Simulation summary

| Crystal | System | Functional | Remark | Result |
|---|---|---|---|---|
| HNMe2 adsorbed on bare InP(110) | molecular adsorption, coverage 0.68 nm⁻² | r2SCAN+rVV10 | - | shortest N_ads–In_surf bond distance 2.35 Å; largest adsorption-induced change in C-N bond length 0.020 Å; largest adsorption-induced change in N-H bond length 0.010 Å |
| SiMe3(NMe2) adsorbed on bare bixbyite In2O3(111) | molecular adsorption, coverage 0.56 nm⁻² | r2SCAN+rVV10 | - | shortest N_ads–In_surf bond distance 2.44 Å; largest adsorption-induced change in Si-N bond length 0.098 Å; largest adsorption-induced change in C-N bond length 0.030 Å; largest adsorption-induced change in Si-C bond length -0.011 Å |
| SiMe3(NMe2) adsorbed on bare In0.5Ga0.5As(110) | molecular adsorption, coverage 0.69 nm⁻² | r2SCAN+rVV10 | the alloy is an ordered stand-in | shortest N_ads–In_surf bond distance 2.40 Å; largest adsorption-induced change in Si-N bond length 0.081 Å; largest adsorption-induced change in C-N bond length 0.031 Å; largest adsorption-induced change in Si-C bond length -0.011 Å |